DFT results

HISS predicts that Ba6Au2Al (space group Fmmm) has a density of states N(E) averaged over approximately E<sub>F</sub> ± 0.2 eV of 0.835 states/eV per atom.
HSE06 predicts that tetragonal CaPdAgSi<sub>2</sub> (space group I-4m2, No. 119) has a density of states N(E) averaged over approximately E<sub>F</sub> ± 0.2 eV of 0.358 states/eV per atom.
r²SCAN predicts that the (100) surface of Mn2B (space group I4/mcm) (7.5 Å film) has a density of states N(E) averaged over approximately E<sub>F</sub> ± 0.2 eV of 0.641 states/eV per atom, a spin polarization around the Fermi energy of -8.66 % and a largest on-site spin moment of 3.441 μ_B.
r²SCAN gives the (11-20) surface of La2PtPd (space group R-3m) (4.2 Å film) a density of states N(E) averaged over approximately E<sub>F</sub> ± 0.2 eV of 0.955 states/eV per atom.
LDA gives the trigonal MgScCu<sub>2</sub>Ga<sub>2</sub>(11-20) surface (space group P-3m1, No. 164) (thickness t = 10.6 Å) a density of states N(E) averaged over approximately E<sub>F</sub> ± 0.2 eV of 0.495 states/eV per atom.
PBEsol predicts that tetragonal ZrAuGe<sub>2</sub> (space group P4/nmm, No. 129) has a density of states N(E) averaged over approximately E<sub>F</sub> ± 0.2 eV of 0.418 states/eV per atom, a Hill shear modulus of 59.17 GPa, an E<sub>VRH</sub> of 154.1 GPa, a single-crystal elastic constant C11 of 194.3 GPa, a single-crystal elastic constant C12 of 115.8 GPa and a single-crystal elastic constant C13 of 93.15 GPa.
r²SCAN predicts that cubic Ba<sub>2</sub>LuWO<sub>6</sub> (space group Fm-3m, No. 225) has a density of states N(E) averaged over approximately E<sub>F</sub> ± 0.2 eV of 0.305 states/eV per atom.
HSE06 gives the tetragonal HfRh<sub>2</sub>Al<sub>5</sub>(100) surface (space group I4/mmm, No. 139) (thickness t = 8.1 Å) a density of states N(E) averaged over approximately E<sub>F</sub> ± 0.2 eV of 0.437 states/eV per atom.
r²SCAN gives a film with its surfaces parallel to the (110) planes of LaCoPdP<sub>2</sub> (~8 Å slab cut parallel to {100} of the tetragonal parent structure, with Fe occupying the outermost Co sites) a density of states N(E) averaged over approximately E<sub>F</sub> ± 0.2 eV of 0.532 states/eV per atom, a spin polarization around the Fermi energy of -21.34 % and a largest on-site spin moment of 2.807 μ_B.
HSE06 predicts that the tetragonal Sc<sub>2</sub>RuBi(110) surface (space group P4/mmm, No. 123) (thickness t = 4.6 Å) has a density of states N(E) averaged over approximately E<sub>F</sub> ± 0.2 eV of 0.548 states/eV per atom.
r²SCAN predicts that the monoclinic MgCu<sub>5</sub>(100) surface (space group C2/m, No. 12) (thickness t = 15.5 Å) has a density of states N(E) averaged over approximately E<sub>F</sub> ± 0.2 eV of 0.289 states/eV per atom.
r²SCAN+D3(BJ) gives the rhombohedral MgSc<sub>4</sub>PdCu<sub>2</sub>(11-20) surface (space group R-3m, No. 166) (thickness t = 11.7 Å) a density of states N(E) averaged over approximately E<sub>F</sub> ± 0.2 eV of 0.822 states/eV per atom.
PBEsol predicts that a film with its surfaces parallel to the (110) planes of SrLa<sub>2</sub> (around 8 Å in thickness) has a density of states N(E) averaged over approximately E<sub>F</sub> ± 0.2 eV of 1.643 states/eV per atom.
HSE06 gives the (0001) surface of BaPb3 (space group R-3m) (5.7 Å film) (remark: doubtful) a density of states N(E) averaged over approximately E<sub>F</sub> ± 0.2 eV of 0.453 states/eV per atom.
r²SCAN gives the monoclinic Hf<sub>2</sub>Ti<sub>4</sub>In<sub>3</sub>(100) surface (space group C2/m, No. 12) (thickness t = 6.9 Å) a density of states N(E) averaged over approximately E<sub>F</sub> ± 0.2 eV of 1.028 states/eV per atom.
vdW-DF-C09 gives a film with its surfaces parallel to the (001) planes of Ti<sub>2</sub>Co<sub>7</sub> (about 12 Å thick, with iridium in place of the outermost cobalt) a density of states N(E) averaged over approximately E<sub>F</sub> ± 0.2 eV of 1.463 states/eV per atom, a spin polarization around the Fermi energy of -14.29 % and a largest on-site spin moment of 1.157 μ_B.
PBEsol predicts that the rhombohedral Ba<sub>2</sub>Pt<sub>6</sub>GeAs(11-20) surface (space group R-3m, No. 166) (thickness t = 13.4 Å) has a density of states N(E) averaged over approximately E<sub>F</sub> ± 0.2 eV of 0.388 states/eV per atom.
r²SCAN predicts that the (010) surface of Ti6TaIn5 (space group Cmmm) (13.1 Å film) has a density of states N(E) averaged over approximately E<sub>F</sub> ± 0.2 eV of 1.052 states/eV per atom.
mBEEF gives the rhombohedral Ta<sub>2</sub>Nb<sub>5</sub>(10-11) surface (space group R-3m, No. 166) (thickness t = 7.9 Å) a density of states N(E) averaged over approximately E<sub>F</sub> ± 0.2 eV of 1.246 states/eV per atom.
HSE06 gives the (001) surface of Sc2GaSn3 (space group I41/amd) (7.5 Å film) a density of states N(E) averaged over approximately E<sub>F</sub> ± 0.2 eV of 0.667 states/eV per atom.
r²SCAN gives the tetragonal Ta<sub>5</sub>Rh<sub>4</sub>Pd(101) surface (space group P4/mmm, No. 123) (thickness t = 5.6 Å) (remark: doubtful) a density of states N(E) averaged over approximately E<sub>F</sub> ± 0.2 eV of 0.936 states/eV per atom.
rMS-RPBEl gives the rhombohedral BaIrNiCu(11-20) surface (space group R3m, No. 160) (thickness t = 4.2 Å) a density of states N(E) averaged over approximately E<sub>F</sub> ± 0.2 eV of 0.725 states/eV per atom, a spin polarization around the Fermi energy of -56.97 % and a largest on-site spin moment of 0.579 μ_B.
PBEsol gives the hexagonal Sr<sub>3</sub>PdSn<sub>3</sub>Bi<sub>2</sub>(10-10) surface (space group P-62m, No. 189) (thickness t = 21.2 Å) a density of states N(E) averaged over approximately E<sub>F</sub> ± 0.2 eV of 0.420 states/eV per atom.
r²SCAN+rVV10 predicts that a two-dimensional (2D) nanosheet of trigonal Nb<sub>2</sub>CSSe (space group P3m1, No. 156) (1L nanosheet) has a density of states N(E) averaged over approximately E<sub>F</sub> ± 0.2 eV of 0.230 states/eV per atom.